Simulation summary

PBEsol+D3(BJ) run on rock-salt AlN (remark: doubtful: it includes the strain energy of another functional's geometry) finished: formation energy = -1.46 eV/atom [observed: AlN (P63mc): formation enthalpy = -318 kJ/mol, or -1.648 eV/atom (298.15 K)]
LDA+SOC run on SiSn in No. 160 (remark: doubtful: it includes the strain energy of another functional's geometry) finished: formation energy = 0.19 eV/atom
BLYP run on Lu2GeSiO7 in Pm (remark: doubtful: it includes the strain energy of another functional's geometry) finished: formation energy = -2.99 eV/atom
PET-MAD-S 1.6 (machine-learned potential) run on InB₅N₅P in No. 156 (remark: doubtful: it includes the strain energy of another functional's geometry) finished: formation energy = -0.20 eV/atom